Calculated properties

Compound; Method; Remark; Dens. [g/cm^3]; E [GPa]; Mean coordination number (MCN); avg. bond length [Å]; Formation energy per atom (E_form) [eV atom⁻¹]
amorphous Sb40Se45Te15; r2SCAN+rVV10; a learned potential made the glass; 5.383; 19.1; 2.59; 2.713; -0.141